First-principles data

r2SCAN meta-GGA gives intermetallic ReFeNi2 (space group C2/m, monoclinic) a ρ of 12.31 g/cm³, a decomposition energy (negative if stable) of 75 meV atom⁻¹, an energy of cohesion of 5.42 eV/atom and a density of states at the Fermi level of 0.60 per eV per atom.
r²SCAN+rVV10 predicts that MgPdInSb3 (space group Imm2) has a ρ of 5.92 g/cm³, a decomposition energy (negative if stable) of 195 meV atom⁻¹, an energy of cohesion of 3.08 eV/atom and a density of states at the Fermi level of 0.39 per eV per atom.
r2SCAN meta-GGA predicts that the titanium iridium oxide TiIrO4 (space group I-4m2, tetragonal) has a ρ of 7.12 g/cm³, a decomposition energy (negative if stable) of 230 meV atom⁻¹, an energy of cohesion of 5.77 eV/atom and a density of states at the Fermi level of 0.12 per eV per atom.
r2SCAN meta-GGA predicts that the iron molybdenum oxide Fe2MoO6 (space group Pbcn, orthorhombic) has a ρ of 5.29 g/cm³, a decomposition energy (negative if stable) of 5 meV atom⁻¹ and an energy of cohesion of 5.41 eV/atom.
r2SCAN meta-GGA gives intermetallic V3Fe3Sn4 (space group C2/m, monoclinic) a ρ of 7.74 g/cm³, a decomposition energy (negative if stable) of 95 meV atom⁻¹, an energy of cohesion of 4.11 eV/atom and a density of states at the Fermi level of 0.58 per eV per atom.
r2SCAN meta-GGA predicts that BeSc2SiN4 (space group P2_1, monoclinic) has a ρ of 3.57 g/cm³, a decomposition energy (negative if stable) of 175 meV atom⁻¹ and an energy of cohesion of 6.07 eV/atom.
r²SCAN+rVV10 gives Co2GeTe5 (space group P2/m, monoclinic) a ρ of 7.06 g/cm³, a decomposition energy (negative if stable) of 6 meV atom⁻¹, an energy of cohesion of 3.48 eV/atom and a density of states at the Fermi level of 0.06 per eV per atom.
r2SCAN meta-GGA predicts that the zinc scandium nitride ZnScN (space group P3, trigonal) has a ρ of 5.49 g/cm³, a decomposition energy (negative if stable) of 106 meV atom⁻¹, an energy of cohesion of 4.78 eV/atom and a density of states at the Fermi level of 0.15 per eV per atom.
r2SCAN meta-GGA gives the scandium iridium aluminum boride Sc2Ir5AlB2 (space group P4/mbm, tetragonal) a ρ of 13.78 g/cm³, a decomposition energy (negative if stable) of -77 meV atom⁻¹, an energy of cohesion of 6.97 eV/atom and a density of states at the Fermi level of 0.09 per eV per atom.
r²SCAN+rVV10 predicts that HgCdSi2P4 (space group I-4, tetragonal) has a ρ of 4.88 g/cm³, a decomposition energy (negative if stable) of 4 meV atom⁻¹ and an energy of cohesion of 3.44 eV/atom.
r²SCAN+rVV10 gives WSbO5 (space group P2_1/c, monoclinic) a ρ of 7.37 g/cm³, a decomposition energy (negative if stable) of 22 meV atom⁻¹ and an energy of cohesion of 5.62 eV/atom.
r2SCAN meta-GGA gives SrNi5Si3 (space group Cmcm) a ρ of 6.12 g/cm³, a decomposition energy (negative if stable) of -44 meV atom⁻¹, an energy of cohesion of 4.93 eV/atom and a density of states at the Fermi level of 0.44 per eV per atom.
r2SCAN meta-GGA predicts that Ge2WN4 (space group P63/mmc) has a ρ of 7.97 g/cm³ and an energy of cohesion of 5.34 eV/atom.
r2SCAN meta-GGA predicts that the cesium telluride Cs2Te (space group P-3m1, trigonal) has a ρ of 3.94 g/cm³ and an energy of cohesion of 2.33 eV/atom. Experimentally, Cs2Te (Pnma) has a density of 4.3 g/cm³ (pycnometric).
r2SCAN meta-GGA gives intermetallic Hf4Os3Au (space group Im-3m, cubic) a ρ of 17.43 g/cm³, a decomposition energy (negative if stable) of 109 meV atom⁻¹, an energy of cohesion of 7.27 eV/atom and a density of states at the Fermi level of 0.43 per eV per atom.
r2SCAN meta-GGA gives Zn3(PO4)2 (space group P2_1/c, monoclinic) a ρ of 4.41 g/cm³, a decomposition energy (negative if stable) of 18 meV atom⁻¹ and an energy of cohesion of 4.72 eV/atom. As measured, Zn3(PO4)2 (monoclinic) has a density of 4 g/cm³ (288 K).
r2SCAN meta-GGA gives MgFeAg2 (space group Pmma) a ρ of 7.58 g/cm³, a decomposition energy (negative if stable) of 32 meV atom⁻¹ and an energy of cohesion of 3.11 eV/atom.
r2SCAN meta-GGA gives CaScCF (space group P6_3mc, hexagonal) a ρ of 2.99 g/cm³, a decomposition energy (negative if stable) of 111 meV atom⁻¹ and an energy of cohesion of 5.44 eV/atom.
r2SCAN meta-GGA predicts that the indium tungsten nitride In2W3N6 (space group P6_3/mcm, hexagonal) (no spin) has a ρ of 11.41 g/cm³, an energy of cohesion of 5.56 eV/atom and a density of states at the Fermi level of 0.056 per eV per atom.
r²SCAN+U+rVV10 gives CoSbF6 (space group P-1, triclinic) a ρ of 4.69 g/cm³ and a decomposition energy (negative if stable) of 35 meV atom⁻¹.
r2SCAN meta-GGA gives the zinc scandium nitride Zn3ScN3 (space group P6_3/mmc, hexagonal) a ρ of 5.90 g/cm³, a decomposition energy (negative if stable) of -9 meV atom⁻¹ and an energy of cohesion of 3.91 eV/atom.
DFT (PBEsol) gives HfTi (space group Pm-3m) a ρ of 9.85 g/cm³, a decomposition energy (negative if stable) of 138 meV atom⁻¹ and a density of states at the Fermi level of 1.94 per eV per atom.
r2SCAN meta-GGA gives B5C36N5 (space group P1, triclinic) a ρ of 2.17 g/cm³, a decomposition energy (negative if stable) of 49 meV atom⁻¹ and an energy of cohesion of 7.40 eV/atom.
r2SCAN meta-GGA gives intermetallic FePt (space group Imma, orthorhombic) a ρ of 14.98 g/cm³, a decomposition energy (negative if stable) of 14 meV atom⁻¹, an energy of cohesion of 5.50 eV/atom and a density of states at the Fermi level of 0.53 per eV per atom. Experiment gives FePt (tetraferroplatinum, P4/mmm) a density of 15.07 g/cm³.
r²SCAN+rVV10 predicts that GeSe3S (space group P1, triclinic) has a ρ of 4.17 g/cm³, a decomposition energy (negative if stable) of 58 meV atom⁻¹ and an energy of cohesion of 3.20 eV/atom.
vdW-DF-cx gives Tl2Sb2TeSe2S (space group P-1) a ρ of 6.83 g/cm³.
r2SCAN meta-GGA predicts that the chromium hafnium nitride CrHf3N5 (space group Cm, monoclinic) has a ρ of 10.05 g/cm³, a decomposition energy (negative if stable) of 53 meV atom⁻¹ and an energy of cohesion of 6.77 eV/atom.
r2SCAN meta-GGA gives Y2W2Fe3Co12 (space group R-3m) a ρ of 9.37 g/cm³, a decomposition energy (negative if stable) of 135 meV atom⁻¹, an energy of cohesion of 4.97 eV/atom and a density of states at the Fermi level of 0.84 per eV per atom.
r²SCAN+rVV10 gives the copper manganese hafnium sulfide Cu2MnHfS4 (space group Pm, monoclinic) a ρ of 5.72 g/cm³, a decomposition energy (negative if stable) of 13 meV atom⁻¹ and an energy of cohesion of 4.87 eV/atom.
r2SCAN meta-GGA predicts that Ga5Ge2Bi (space group R-3m, rhombohedral) has a ρ of 5.74 g/cm³, a decomposition energy (negative if stable) of 45 meV atom⁻¹, an energy of cohesion of 2.99 eV/atom and a density of states at the Fermi level of 0.01 per eV per atom.
r2SCAN meta-GGA predicts that intermetallic Ti5Mn2In3 (space group P4/mmm, tetragonal) has a ρ of 6.69 g/cm³, a decomposition energy (negative if stable) of 13 meV atom⁻¹, an energy of cohesion of 3.91 eV/atom and a density of states at the Fermi level of 0.55 per eV per atom.
r²SCAN+U predicts that the chromium niobium oxide Cr2NbO6 (space group Pbcn, orthorhombic) has a ρ of 5.28 g/cm³ and a decomposition energy (negative if stable) of 19 meV atom⁻¹.